r2SCAN + spin-orbit coupling run on Ba3Sb4Se9 (P21/c) finished: valence-band spin splitting Δv = 0.00 meV, spin-splitting coefficient αVB = 0.00 eV Å, spin-orbit-induced spin splitting in the conduction band = 0.00 meV, spin-splitting coefficient α for conduction electrons = 0.00 eV Å
r2SCAN + spin-orbit coupling run on AlTe (P63/mmc) finished: valence-band spin splitting Δv = 0.00 meV, spin-splitting coefficient αVB = 0.00 eV Å, spin-orbit-induced spin splitting in the conduction band = 0.00 meV, spin-splitting coefficient α for conduction electrons = 0.00 eV Å
r2SCAN + spin-orbit coupling run on Rb2P2S6 (Immm) finished: valence-band spin splitting Δv = 0.00 meV, spin-splitting coefficient αVB = 0.00 eV Å, spin-orbit-induced spin splitting in the conduction band = 0.00 meV, spin-splitting coefficient α for conduction electrons = 0.00 eV Å
r2SCAN + spin-orbit coupling run on beryllium oxide (I4/m, tetragonal) finished: valence-band spin splitting Δv = 0.00 meV, spin-splitting coefficient αVB = 0.00 eV Å, spin-orbit-induced spin splitting in the conduction band = 0.00 meV, spin-splitting coefficient α for conduction electrons = 0.00 eV Å